Calculated properties

| Crystal | Symmetry | System | Method | Calculated HOMO-LUMO energy gap ΔEHL [eV] | net μ_spin per cell [Bohr magnetons] | Largest on-site spin moment [Bohr magnetons] |
|---|---|---|---|---|---|---|
| Tl3FeCl5 | Fmmm | Mn substituting for Tl (9-fold site), 1 in 12 | HSE12s | 0.780 | 20 | 4.475 |